DFT results

RPBE//rev-vdW-DF2 run on the reaction RuCp2* + H* → Ru(Cp)* + CpH* on Ru/Si-terminated CsCl-type RuSi(110) (remark: this method puts whole depositions too far uphill) finished: reaction energy with each species adsorbed separately = -0.40 eV